compound & theory & shortest interatomic distance across the interface [Å] & interface dipole potential step ΔV [eV] \\
\hline
P6$_{3}$/mmc Sr (10-10) deposited on P-3m1 CaMg$_{2}$Bi$_{2}$ (10-11) & r²SCAN+rVV10 & 3.17 & -0.363 \\
P6$_{3}$/mmc Ti (10-11) deposited on P4/nmm BiOCl (001) & r²SCAN+rVV10 & 2.44 & -2.78 \\
Pm-3m LaPb$_{3}$ (100) deposited on Fd-3m C (100) & r²SCAN+rVV10 & 2.56 & -2.53 \\
Fm-3m Pb (100) deposited on Pnma Sb$_{2}$S$_{3}$ (100) & r²SCAN+rVV10 & 3.14 & -0.382 \\
Pm-3m ZrRu (110) deposited on Ia-3 La$_{2}$O$_{3}$ (110) & r²SCAN+rVV10 & 2.07 & 3.17 \\
Pnnm Pd$_{2}$B (101) deposited on Pmc2$_{1}$ InGaN$_{2}$ (010) [wurtzite (10-10)] & r²SCAN+rVV10 & 1.39 & 0.673 \\
P2$_{1}$3 CoSi (100) deposited on P4/nmm BaZrN$_{2}$ (001) & r²SCAN+rVV10 & 1.82 & 3.84 \\
P6/mmm CoSn (10-10) deposited on Pca2$_{1}$ Bi$_{2}$MoO$_{6}$ (110) & r²SCAN+rVV10 & 1.86 & -0.0399 \\